the aqueous cleavage of the Hf-N bond of Hf(OH)3-NHHf(OH)3 (a cluster model of the oxidised surface of a nitride of Hf) by HF with H3O⁺ (3 further explicit waters, etchant at 1 mol/L, its parts already together, a path on which the metal first binds the new group) was studied in PBE0-D3(BJ)/SMD//B3LYP-D4 (remark: this method missed its lab check; rough, as its top isn't a saddle; the metal has fewer neighbors than in many solids, so may react far more easily than its film; the metal may hold too few waters; ωB97M-V's barriers on metals are below measured ones; forms with a further bridge, which can be much lower, were left out), where its Gibbs free energy barrier at 25 °C (largest rise from the reactants or any preceding minimum) equals 60.7 kJ/mol and its per-bond log10 TST rate (rate in s⁻¹) for 1 M preassociated etchant at T = 25 °C equals 2.2.
A Ga-on-N antisite defect in wurtzite gallium nitride (charge +2, spin 1, about C3v symmetry, nucleus: N with 4 Ga at 1.92 to 1.95 Å, 6.41 Å from the atom with the most spin, mean of 6 alike) was studied in r2SCAN on HSE06 geometries (remark: in a test radical the isotropic part was over 25% off the all-electron value), where its isotropic part of the nitrogen-14 hyperfine tensor equals 1.08 MHz and its b(¹⁴N) in A∥ = a + 2b equals 0.27 MHz.
Within RPBE, interstitial B at the coincidence interface of NiAl(110) with Ta-terminated WC-type TaN(0001) (interfacial solute density of one atom per 1.51 nm², 13:20 surface cells in coincidence at 16.1°, TaN side strained by 1.5% and -0.6%) (remark: the same calculation in r2SCAN missed its lab check; an idealized interface, with no sites tried inside the TaN; the conductor would break within itself first) is found to have a Rice-Wang change in work of separation per solute atom, solute on the NiAl fracture surface (negative if embrittling) of 1.06 eV.
Within HSE06 on r2SCAN geometries, an In atom (bonded to 5 O at 2.06 to 2.19 Å) in amorphous In-Zn-O with In:Zn = 1:2 (undefected host, quenched structure no. 2) (remark: such values missed their lab check, which had only other elements; a learned potential made the glass) is found to have a ¹¹⁵In quadrupole coupling C_Q (eQV_zz/h) of 139 MHz.
Within harmonic transition-state theory on rev-vdW-DF2, AlH(CH3)2* → AlH(CH3)* + CH3* on Al-terminated RuAl(100) (remark: this method missed its lab check on barriers; the saddle has no imaginary mode on a rigid slab) is found to have a log10 k_fwd (s⁻¹) at 200 °C of 5.5, a log10 k_fwd (s⁻¹) at 300 °C of 6.7, a log10 k_fwd (s⁻¹) at 400 °C of 7.5, a log10 of the backward rate constant in site⁻¹ s⁻¹ at 300 °C and unit coverages of 9.8 and a log10 γ at 300 °C, γ = reaction probability per gas-surface collision of 0.0.
4H-SiC (P63mc) with Sb on 2.08% of the C sites (1.0×10²¹ cm⁻³) (periodic array of neutral dopants, site beside 4 Si (hexagonal), at the undoped r2SCAN lattice, site symmetry 3m) was studied in DFT-r2SCAN (remark: not checked against measurements; another form is close in energy, and other methods may prefer it), where its average distance from Sb to its nearest neighbors equals 2.320 Å, its distance from Sb to its closest neighboring atom equals 2.318 Å, its longest bond length around Sb equals 2.324 Å, its deviation of the antimony position from the ideal site equals 0.01 Å, its average distance from the original host atom to its nearest neighbors before substitution equals 1.886 Å and its mean stress-free linear lattice strain equals 0.771 %.
Within DFT-HSE06, a vacancy of Si in HfSiO4 (space group I41/amd) (charge -1, spin 1/2, about C1 symmetry, nucleus: Si with 4 O at 1.63 Å, 2.91 Å from the atom with the most spin) (remark: the isotropic part lacks core polarization) is found to have an isotropic ²⁹Si hyperfine parameter A_iso of -0.17 MHz and an anisotropic ²⁹Si hyperfine constant b (A∥ = a + 2b) of -0.50 MHz.
Within harmonic transition-state theory on RPBE//rev-vdW-DF2, CHCHCHCHC* dissociation into CHCHC* and C2H2* on Mo(321) is found to have a log10 k_fwd (s⁻¹) at 200 °C of 5.9, a log10 k_fwd (s⁻¹) at 300 °C of 7.2, a log10 k_fwd (s⁻¹) at 400 °C of 8.1 and a log10 of the backward rate constant in site⁻¹ s⁻¹ at 300 °C and unit coverages of -1.1.
Within RPBE//r2SCAN+rVV10, the etch step *PtCl2 + *Cl → PtCl3(g) (the Pt is an adatom, and takes Cl from the terrace) on Pt(111) with a terrace Cl density of 5.6 per nm² (1.07 nm^2 surface supercell) (remark: not checked against measurements; its electronic state is in doubt) is found to have an energy of reaction to the adsorbed products, desorption energy not included of -0.36 eV and a reaction energy to the adsorbed product in its lowest form found of -0.54 eV.
Within HSE06-D3(BJ)//r2SCAN+rVV10, H2 adsorbed on Si(100)-(2×1), with one H on each dimer atom, carrying the product of Si-H* + MoCl5 → Si-MoCl4* + HCl (simulation cell cross-section 1.18 nm²) (remark: not checked against measurements) is found to have a molecular adsorption energy, E(surface + molecule) − E(surface) − E(molecule) of -0.04 eV.
Within HSE06-D3(BJ)//r2SCAN+rVV10, the etch step (*N)2(*NH)Si(NH2) + HF(g) + HF(g) → (*N)(*NH)SiF(NH2) + *NH + HF(g) (HF breaking the Si-N back bond (to *N), with a second HF as the proton's relay) on amorphous Si3N4 substrate covered with NH2 at 4.3 per nm² and NH at 4.3 per nm² (scission of the 1.81 Å bond at the Si with starting Si-N bonds of 1.71, 1.71, 1.81 and 1.85 Å, in-plane cell area 1.16 nm²) (remark: not checked against measurements; a lower adsorbed state, with the proton already passed, may exist; a proton is already shared or passed in the adsorbed state; one patch of a glass that a learned potential made; one site of one small amorphous model; the surface is metastable, as it has a lower form) is found to have a simultaneous adsorption energy of both reactant molecules (below zero when bound) of -1.61 eV.
A freestanding 0.99-nm-thick (110)-oriented thin film of copper dialuminide (space group I4/mcm, no. 140) (9 atomic planes thick, aluminum outermost on each side, initially 1.35 Å from the aluminum plane beneath, conduction along [1-1-1] at 300 K) was studied in DFT-r2SCAN (remark: not checked against measurements), where its ballistic conductance divided by width (Gb/W) equals 12.0 G₀/nm, its ballistic conductance per unit cross-sectional area equals 0.936 ×10¹⁵ S/m², its area-normalized ballistic conductance relative to bulk equals 0.980 and its bulk-normalized conductivity (CRTA, same τ as bulk) equals 0.776.
The reaction O-H* + APTES → O-Si(OEt)2(C3H8N)* + EtOH (APTES = (3-aminopropyl)triethoxysilane) on amorphous HfO2 with 6.7 OH/nm² (simulation cell cross-section 1.19 nm²) was studied in r2SCAN+rVV10 (remark: not checked against measurements; one patch of a glass that a learned potential made), where its reaction energy before product desorption, relative to the separated reactants equals -2.29 eV, its ΔEr for non-interacting reactants going to non-interacting products equals -1.64 eV and its byproduct desorption energy, E_des equals 0.66 eV.
Sn-doped m-Hf0.5Zr0.5O2 (space group P21/c), 6.25 cat.% Sn, with uncompensated O vacancies at 1.56% of O sites (relaxed lattice parameters and positions (zero stress), one Hf15Zr15Sn2O63 SQS, no configurational averaging) was studied in DFT (LDA) (remark: not checked against measurements), where its ⟨ε^S⟩, static relative permittivity equals 19.2, its mean high-frequency relative permittivity equals 5.27, its minimum principal value of the static relative permittivity tensor at fixed strain equals 15.7, its second-largest principal static permittivity at constant strain equals 19.9 and its largest principal static dielectric constant at fixed strain equals 22.0.
the reaction Ni(PF3)4(g) + 1/2 Si2Cl6(g) + 3/2 H2(g) → NiSi(s) + 4 PF3(g) + 3 HCl(g) was studied in ωB97M-V with measured sublimation enthalpies and rev-vdW-DF2's formation energy of the solid (remark: this method missed its lab check), where its ΔHr at 298 K equals 2.18 eV.
Within HSE06 on r2SCAN geometries, an O atom (bonded to 3 Ga; 3.79 Å from the defect) at an O vacancy (charge 0; the missing O was bonded to 3 Ga; nearest metals Ga at 1.5 Å, Ga at 1.8 Å, Ga at 2.1 Å, Ga at 3.2 Å and Ga at 3.5 Å) in amorphous In-Ga oxide (In:Ga = 1:5) (remark: such values missed their lab check; a learned potential made the glass) is found to have a NQCC C_Q for ¹⁷O of 5.07 MHz.
the cyclo[CH(SiH3)CHCHCHCH](a) → Cp(a) + SiH3(a) step on a TaSi2(10-12) slab with Si termination was studied in rev-vdW-DF2 (remark: this method missed its lab check; an adsorbed state has a lower form, perhaps behind a barrier), where its activation energy from the adsorbed reactant equals 0.26 eV.
Within DFT-HSE06, Ta substituting for La in hexagonal lanthana (space group P-3m1, no. 164) (μi = μi(pure element) for every species) (remark: a hybrid suits this metal reservoir poorly; not checked against measurements) is found to have a formation energy for EF in the middle of the band gap of 0.90 eV, a q minimizing the formation energy E_f(q) at EF = Eg/2 above the VBM of 2 e, a charge-state +2 formation energy (EF at the VB maximum) of -4.38 eV, a charge-state 0 formation energy (EF at the VB maximum) of 4.25 eV, a charge-state -2 formation energy (EF at the VB maximum) of 13.67 eV and a charge-state -3 formation energy (EF at the VB maximum) of 18.44 eV.
Within r2SCAN-D4//ωB97M-V, the gas-phase reaction BiH2(iPr) → BiH3 + propene (remark: not checked against measurements) is found to have a HTS − H_reactants at 298 K, single step of 188.8 kJ/mol.
the AsH3⁺ + GaCl2 + 2e⁻ fragmentation channel of gas-phase GaCl2(AsH3) under electron impact was studied in B2GP-PLYP-D3(BJ)//ωB97X-D3(BJ) (remark: not checked against measurements), where its thermochemical threshold Eth(0 K) equals 10.06 eV.
the hcp Ru(0001)/7 F atoms per nm²/hcp Ru(0001) junction (stack order bottom → top, close-packed rows ∥) was studied in DFT-r2SCAN (remark: an idealized interface), where its mean net atomic charge of interlayer F (Bader analysis) equals -0.67 e and its minimum F-Ru distance equals 2.04 Å.
Within ωB97X-D3(BJ), an intermediate of the gas-phase ligand exchange Ni(CH2CHCH2)Cp + AlH(CH3)2 → NiHCp + Al(CH2CHCH2)(CH3)2 (spin multiplicity 1, containing both the breaking and the forming bonds) is found to have a r_Ni–C (bond cleaved in the reaction) of 2.03 Å, a Mayer bond order of the reaction's scissile Ni–C bond of 1.15, a r_Al–H (bond cleaved in the reaction) of 1.83 Å, a Mayer bond order of the reaction's scissile Al–H bond of 0.34, a d(Ni–H) for the bond formed by the reaction of 1.50 Å and a MBO of the Ni–H bond that forms in the reaction of 0.65.
C substituting for O complexed with Mg substituting for Si in α-quartz silica (space group P3_221, no. 154) (charge 0, spin 1, about C1 symmetry, nucleus: Si with 3 O at 1.62 Å and 1 C at 1.84 Å, 1.84 Å from the atom with the most spin) was studied in DD-PBE0 on HSE06 geometries (remark: the ground state is unsure; the isotropic part lacks core polarization), where its isotropic ²⁹Si hyperfine parameter A_iso equals -13.4 MHz and its anisotropic ²⁹Si hyperfine constant b (A∥ = a + 2b) equals -3.48 MHz.
gaseous SbH(NHMe)2 (name: hydridobis(methylamido)antimony) was studied in ωB97X-D3(BJ), where its distance from the antimony centre to a ligand hydrogen atom equals 1.708 Å, its distance from the antimony centre to a ligand nitrogen atom equals 2.013 Å, its H–Sb–N angle equals 91 degrees and its ∠N–Sb–N equals 106 degrees.
Within r2SCAN with HSE06 band edges, Re substituting for Al in w-aluminum nitride (remark: a charge may not be stable) is found to have a highest stable charge q of 4 e.
Within harmonic transition-state theory on r2SCAN+rVV10//rev-vdW-DF2, decomposition of adsorbed CH3N(C)CH2CH2N(C)CH2 to adsorbed CH3N(C)CH2CH2NC and adsorbed CH2 on Al/Co-terminated CoAl(110) (remark: the same calculation in rev-vdW-DF2 missed its lab check on barriers; the energy of spin polarization is rev-vdW-DF2's; the slab's lower magnetic state isn't used) is found to have a log10 k_fwd (s⁻¹) at 200 °C of 4.4, a log10 k_fwd (s⁻¹) at 300 °C of 5.9, a log10 k_fwd (s⁻¹) at 400 °C of 7.0 and a log10 of the backward rate constant in site⁻¹ s⁻¹ at 300 °C and unit coverages of -2.4.
Within LAK ΔSCF on r2SCAN geometries, an In atom (neighbours O at 2.07, 2.07, 2.07, 2.16 and 2.19 Å; nearest metal In at 3.15 Å) in amorphous In2O3 (a-In2O3) (undefected host, quenched structure no. 2) (remark: not checked against measurements; a learned potential made the glass) is found to have an In 3d core-level binding energy shift relative to the In average in the defect-free film of -0.32 eV.
Within r2SCAN+rVV10, one He atom in amorphous silicon oxyfluoride (SiOF) whose F atomic fraction is 7% (represented by Si36F8O68) (bottleneck in one glass cell, ring composition 9 Si + 9 O, center-to-nearest-atom distance 1.73 Å in the unperturbed host, shortest contact r(He···F) = 2.23 Å) (remark: the glass is a bond-switching model) is found to have a length of the jump through the saddle point of 4.4 Å, a largest net host-atom displacement for the hop across the barrier of 0.3 Å, a single-hop migration barrier from the shallower site (coarser settings) of 0.13 eV and an energy barrier for that single jump from its lower-energy side at coarser settings of 0.28 eV.
the gas-phase dissociative ionization e⁻ + Si(tBu)Cl2 → Si(tBu)Cl⁺ + Cl + 2 e⁻ was studied in r2SCAN-D4//ωB97X-D3(BJ) (remark: not checked against measurements), where its thermochemical threshold Eth(0 K) equals 11.47 eV.
Within PBE0-D3(BJ)//ωB97X-D3(BJ), the gas-phase ion-pair formation e⁻ + ZnMe(NMe2) → Zn(NMe2)⁺ + CH3⁻ + e⁻ (remark: not checked against measurements) is found to have a thermochemical threshold Eth(0 K) of 10.35 eV.
Within RPBE ΔSCF on r2SCAN+rVV10 geometries, an S atom (bonded to 2 O, and to 2 Ir of the surface) of intact adsorbed SO2 on adsorbate-free Ir(111) (coverage 0.98 × 10¹⁴ cm⁻²) (remark: not checked against measurements) is found to have a XPS chemical shift of S 2p3/2 vs. S bonded to 2 O in SO2(g) (adsorbate-free surface work function added) of -3.98 eV.
Within DFT-HSE06, polar orthorhombic (Pca21) Hf0.5Zr0.5O2 with Ge on 6.25% of the cation sites and uncompensated vacancies on 1.56% of the O sites (stress-free, one quasi-random Hf15Zr15Ge2O63 cell) (remark: not checked against measurements) is found to have a ⟨ε^S⟩, static relative permittivity of 23.4, a mean high-frequency relative permittivity of 4.56, a static dielectric tensor component ε11 at fixed strain, with 1 along the long axis a of 20.4, a static dielectric constant along b at fixed strain of 24.7 and a static relative permittivity εr along the polar c-axis at constant strain of 25.1.